With vdW-DF-cx, we obtain for the (10-10) surface of ReO3 in P6/mmm (9.3 Å film) a density of states within about 0.2 eV of the Fermi level of 0.380 states/eV per atom.
With PBEsol, we obtain for Li2Ga2SeS3 in C2, #5 a hole mass (harmonic mean over directions) of 0.553 m_e, a shear modulus (Hill average) of 19.46 GPa, a Young's modulus (Hill average) of 51.08 GPa, a highest zone-centre vibration of the computed cell of 384.3 cm⁻¹, a median energy of the optical transitions of 5.923 eV and an energy of mixing from LiGaS2 and LiGaSe2 in the I-42d structure of 2.398 meV/atom.
With r2SCAN, we obtain for a neutral Al antisite on the Mn site (AlMn) in MnPd6Al in P4/mmm, #123 (32-atom supercell, referenced to the pure elements) a defect formation energy of -0.88 eV.
Calculations on CdHg3ZnTe5 in R3m, #160 with PBEsol yield an energy of formation of -0.23 eV/atom.
Calculations on a neutral At monovacancy (VAt) (site 1 of 4) in CdAt3 in C2, #5 (supercell size: 32 atoms) with r2SCAN yield a net spin moment of the cell of 1 μB and a largest spin moment on one atom of 0.146 μB.
Calculations on Hf2WGa3 in R-3m with r2SCAN+SOC yield a calculated band gap of 0.00 eV.
With HSE06, we obtain for a HfTa2NbC4(11-20) slab in R3m, #160 (6.3 Å thick layer) (remark: doubtful: it includes the strain energy of another functional's geometry) a surface energy of 3.63 J/m2.
With MACE-MPA-0 (machine-learned potential), we obtain for HfFe2Ge in Fm-3m, #225 a bulk modulus of 203 GPa.
Calculations on Ni6Co2CuIn6 in R-3 with r2SCAN yield a volume of 15.8 Å³/atom.
With HISS, we obtain for a two-dimensional crystal of Ge2ZrF8 in C2/m, #12 (number of layers: 3) (remark: doubtful) a mean electron mass of 2.68 m_e.
Calculations on a WV2IrO8(100) slab in Imm2, #44 (9.8 Å thick layer) with HSE06 yield a calculated band gap of 0.00 eV.
With r2SCAN, we obtain for MgAlB4 in P6/mmm, #191 a volume of 8.9 Å³/atom.
With r2SCAN, we obtain for a neutral H interstitial in FrNaH2 in P4/nmm (32-atom cell) (remark: doubtful: the cell's symmetry or starting geometry may have kept it from a lower structure) a largest shift of a host atom of 0.097 Å.
With HSE06, we obtain for an Ag atom occupying a Rh lattice site (AgRh) (site 4 of 5) in Rh5Co7 in P3m1, #156 (6.67% Ag substitution) (remark: doubtful: the run may have ended in a false, metastable or unconverged electronic or spin state) a density of states within about 0.4 eV of the Fermi level of 0.424 states/eV per atom, a spin polarisation near the Fermi level of -18.39 % and a net spin moment of the cell of 52.52 μB.
Calculations on a Ga atom occupying a Si lattice site (GaSi) in Be2SnSiP4 in I-4, #82 (substituted fraction x = 1/5) with PBEsol yield a substitution energy of 0.59 eV.
Calculations on a (010) film of TiRh2 (about 12 Å thick, with Ta for the outermost Ti) with HSE06 yield a calculated band gap of 0.00 eV.
Calculations on a CsZnInCl6(11-20) slab in P312, #149 (12.9 Å thick layer) with HSE06 yield a calculated smallest direct gap of 4.926 eV.
With LDA, we obtain for a neutral O monovacancy (VO) (6-fold site) in Mg6TiO8 in Fm-3m, #225 (30-atom supercell, referenced to the pure elements) (remark: doubtful: it includes the strain energy of another functional's geometry) a defect formation energy of 7.24 eV.
Calculations on a neutral Pd antisite on the Si site (PdSi) (next to 4 Co, 4 Pd and 1 Pt) in Co2PtPdSi2 in P4mm, #99 (24-atom supercell, referenced to the pure elements) with optPBE-vdW yield a defect formation energy of 2.88 eV.
With r2SCAN+rVV10, we obtain for a Cs2Cd2SPo2(010) slab in C2/m, #12 (4.7 Å thick layer) (remark: doubtful: it includes the strain energy of another functional's geometry) a surface energy of 0.35 J/m2.
With WC, we obtain for a Na5HCl4(100) slab in I4/mmm, #139 (5.9 Å thick layer) an ionization energy of 4.39 eV.
Calculations on Ru3CuAl6 in Amm2 with TM (remark: doubtful: it includes the strain energy of another functional's geometry) yield an energy of formation of -0.54 eV/atom.
Calculations on Ti4Ir7Ge6 in Im-3m with AM05 (remark: doubtful: the average over energy may be far from the value at the Fermi level itself, and can even change the other way) yield a density of states within about 0.4 eV of the Fermi level of 0.789 states/eV per atom.
Calculations on anatase TiO2 in I41/amd with r2SCAN yield an energy of formation of -3.37 eV/atom. In experiments on it, the formation enthalpy is -939.7 kJ/mol (anatase, 298 K).
Calculations on a PtCu2(001) slab in I41/amd, #141 (11.1 Å thick layer) with HSE12s (remark: doubtful: it includes the strain energy of another functional's geometry) yield a surface energy of 1.67 J/m2.
With r2SCAN, we obtain for In4Cu4BiSb3 in P-43m, #215 a density of 7.900 g/cm³, a mean distance to the nearest neighbour of 2.779 Å, a lattice constant a of 6.469 Å, a mean distance from Sb to its 4 nearest neighbours of 2.779 Å and a mean distance from Bi to its 4 nearest neighbours of 2.869 Å.
With v2-sregTM, we obtain for W5GeSi9 in I4mm a density of states within about 0.4 eV of the Fermi level of 0.130 states/eV per atom.
With MACE-MPA-0 (machine-learned potential), we obtain for CoPdNi3 in R3m, #160 an elastic constant C44 of 82.53 GPa, a Poisson's ratio (Hill average) of 0.302, a longitudinal speed of sound in a polycrystal of 5.833 km/s, a transverse speed of sound in a polycrystal of 3.104 km/s and an elastic Debye temperature of 450.4 K.
With HSE12s, we obtain for a CrMnSb2O8(010) slab in Cmmm, #65 (9.9 Å thick layer) (remark: not the ground state) a largest spin moment on one atom of 3.595 μB.
With HSE06, we obtain for Li2MgZrSe4 in P2/m, #10 a mean electron mass of 0.41 m_e.
With rVV10, we obtain for AgAuSn in F-43m, #216 (remark: doubtful: it includes the strain energy of another functional's geometry) an energy of formation of -0.04 eV/atom.
Calculations on a Cu atom occupying a Ru lattice site (CuRu) (next to 4 Al, 6 Ru and 4 Ta) in TaRu5Al4 in P4/mmm, #123 (substituted fraction x = 1/20) with PBEsol yield a density of states within about 0.4 eV of the Fermi level of 0.557 states/eV per atom.